Computed values

When tetragonal Sr₂AgAuBi₂ (P4̄m2) is calculated with DFT-r2SCAN, the volume is 30.4 Å³/atom.

We ran DFT-PBEsol on hexagonal Y₃Rh₂CuIn₃ (P6̄2m) and found that its formation energy is -0.68 eV/atom.

When Pd3ZnO6 (Cmmm) (-0.5% uniaxial strain along [010]) is calculated with PET-OMAD-S (machine-learned potential), the energy relative to the unstrained cell is 0.190 meV/atom and the uniaxial stress, positive in tension is -1.179 GPa.

We ran r2SCAN+D3(BJ) on CdI2-type NiO₂ and found that its lattice constant a is 2.780 Å, its lattice constant c is 4.350 Å, its density is 5.171 g/cm³ and its mean distance to the nearest neighbour is 1.861 Å.

We ran SCAN on BaGaGeF (P4/nmm) (remark: doubtful: it includes the strain energy of another functional's geometry) and found that its formation energy is -1.85 eV/atom.

When monoclinic Ag₈In₃ (C2/m) is calculated with DFT-PBEsol, the density of states within about 0.4 eV of the Fermi level is 0.271 states/eV per atom.

We ran HSEsol on tetragonal URhGa₅ (P4/mmm) and found that its density of states within about 0.2 eV of the Fermi level is 0.314 states/eV per atom.

We ran DFT-PBEsol on rhombohedral ordered Mg₀.₅Hg₀.₅S₀.₂₅Te₀.₇₅ (R3m) and found that its formation energy is -0.49 eV/atom.

When trigonal Ta₃Cr₂Mo₄ (P3̄m1) (uniaxial strain ∥ [11̄00]: +0.75%) is calculated with optB88-vdW, the density of states within about 0.2 eV of the Fermi level is 0.619 states/eV per atom.

When tetragonal Ti₅Co₄Cu (P4/mmm) is calculated with SevenNet-0 (machine-learned potential), the bulk modulus is 143 GPa.

We ran DFT-r2SCAN on trigonal La₂STeH₂ (P3̄m1) (uniaxial strain ∥ [11̄00]: +1%) and found that its hole mass (harmonic mean over directions) is 0.750 m_e, its energy relative to the unstrained cell is 0.777 meV/atom and its uniaxial stress, positive in tension is 1.302 GPa.

We ran HISS on SmMn2Ga2 (I4/mmm) (remark: not the ground state) and found that its net magnetic moment is 2.57 μB/atom.

When zincblende MgTe is calculated with BLYP, the calculated smallest direct gap is 2.248 eV. In the lab, MgTe (F-43m) shows a band gap of 3.4 eV (zincblende, direct, low temperature).

When Co4Cu3 (I4/mmm) is calculated with DFT-r2SCAN, the volume is 11.2 Å³/atom.

We ran DFT-r2SCAN on tetragonal CaAuGa₆ (P4/mmm) (-3% biaxial strain parallel to (001)) (remark: doubtful: the k-mesh, or the interpolation on it, may be too coarse) and found that its density of states within about 0.2 eV of the Fermi level is 0.235 states/eV per atom.

When cubic AgBC₄N₄ (P4̄3m) is calculated with DFT-r2SCAN (remark: doubtful), the hole mass (harmonic mean over directions) is 4.631 m_e.

When monoclinic ordered Ta₀.₅Nb₁.₅NiSi₂ (Cm) is calculated with DFT-HSE06, the formation energy is -0.81 eV/atom.

When trigonal Mn₂Fe₃Al₄ (P3̄m1) is calculated with DFT-PBEsol, the lowest optical phonon at the zone centre (negative if imaginary) is 137.6 cm⁻¹.

We ran DFT-r2SCAN on hexagonal LiO (-4.5% equibiaxial strain in (101̄0), other strain components zero) (remark: doubtful) and found that its hole mass (harmonic mean over directions) is 1.943 m_e.

We ran DFT-PBEsol on rhombohedral B₅PAs₃Sb (R3m) and found that its elastic constant C13 is 42.47 GPa, its elastic constant C33 is 331.8 GPa, its elastic constant C44 is 107.7 GPa, its Poisson's ratio (Hill average) is 0.160, its Vickers hardness (empirical estimate) is 17.98 GPa and its longitudinal speed of sound in a polycrystal is 7.600 km/s.

We ran PET-OMat-S (machine-learned potential) on tetragonal ordered Ti₀.₅Hf₀.₂₅Zr₀.₂₅Rh₃ (I4/mmm) and found that its bulk modulus is 218 GPa.

When monoclinic Li₂YScTe₄ (P2/m) is calculated with DFT-PBEsol, the mean distance from the Te site to its 6 nearest neighbours is 2.972 Å.

When cubic LaZn₅ (F4̄3m) is calculated with AM05, the density of states within about 0.2 eV of the Fermi level is 0.410 states/eV per atom.

When CaTe2O5 (C2/c) is calculated with MACE-MPA-0+D3(BJ) (machine-learned potential), the formation energy is -1.86 eV/atom.

When rhombohedral Pb₃MgSnSe₅ (R3̄m) (R3̄m-type order, 0% pairs of dissimilar atoms) is calculated with PET-OMat-S (machine-learned potential), the formation energy is -0.65 eV/atom.

When monoclinic CuAg₂VS₃Se (Cm) is calculated with DFT-HSE06, the calculated smallest direct gap is 1.972 eV and the hole mass (harmonic mean over directions) is 0.911 m_e.

When InGaWO6 (P-31c) is calculated with B3PW91, the calculated smallest direct gap is 4.612 eV.

When SnS2 (R-3m) (+1% biaxial strain in the (10-10) plane) is calculated with r2SCAN+D3(BJ), the strain normal to the (10-10) plane is -0.339 %.

When WRu8 (I4/mmm) is calculated with r2SCAN+rVV10, the density of states within about 0.2 eV of the Fermi level is 1.065 states/eV per atom.

When tetragonal Hf₄CuAl (P4/mmm) (in the Ti₄CuAl lattice) is calculated with DFT-r2SCAN, the density of states within about 0.2 eV of the Fermi level is 0.674 states/eV per atom.

When Zr4Co4AlIn (C2/m) is calculated with DFT-r2SCAN, the mean distance from the In site to its 4 nearest neighbours is 2.621 Å.

When orthorhombic Mg₂AlSbN₄ (Pmn2₁) (uniaxial strain ∥ [001]: -1.5%) is calculated with DFT-r2SCAN, the volume is 12.4 Å³/atom.